{"compound": "F-43m GaAs(111)A on R-3c Al2O3(0001), fit 2", "method": "r2SCAN+rVV10 with HSE06 band edges", "valence offset (film less substrate) [eV]": 4.27, "conduction offset (film less substrate) [eV]": -2.62, "experiment": "the interface of GaAs with Al2O3: valence band offset = 3.67 eV (GaAs's edge is the higher, film, HR-XPS core-level), conduction band offset = 2.09 eV (Al2O3's edge is the higher, (100) face, ALD film on S-passivated n-GaAs, XPS and energy loss)"}
{"compound": "MgF2(100) [P42/mnm] on a LiNbO3(11-20) [R3c] substrate", "method": "r2SCAN+rVV10 with HSE06 band edges", "valence offset (film less substrate) [eV]": -2.00, "conduction offset (film less substrate) [eV]": 2.59}
{"compound": "PbTi3O7(001) [P21/m] on a Sb2Te3(0001) [R-3m] substrate", "method": "r2SCAN+rVV10 with HSE06 band edges", "valence offset (film less substrate) [eV]": -2.12, "conduction offset (film less substrate) [eV]": 0.955}
{"compound": "CdZnTe2(100) [P-4m2] [zincblende (110)] on a Cs2P3(111) [Fmmm] substrate", "method": "r2SCAN+rVV10 with HSE06 band edges", "valence offset (film less substrate) [eV]": -0.562, "conduction offset (film less substrate) [eV]": -0.421}